Simulation summary

Crystal & Space group & System & Functional & Remark & DOS within ~0.4 eV of EF [states/eV per atom] \\
\hline
Sn₄Ge₃ (tin germanide) & P1 & neutral Ge-site vacancy (V_Ge) (site 1 of 6), 28 atoms per supercell & vdW-DF2 & doubtful: a label or description may not fit the structure that was computed & 0.289 \\
intermetallic MoRu₇Co₂ & Cm & neutral Co-site vacancy (V_Co) (site 1 of 2), 30 atoms per supercell & r²SCAN & - & 1.028 \\
ZrNbAlC & P-3m1 & Ge substituting for Al, 1 in 8 & rev-vdW-DF2 & - & 0.379 \\
La₂Ru₅Si₄ (lanthanum ruthenium silicide) & Fmmm & neutral H at an interstitial site (Hᵢ), 33 atoms per supercell & r²SCAN & doubtful: the average over energy may be far from the value at the Fermi level itself, and can even change the other way & 0.277 \\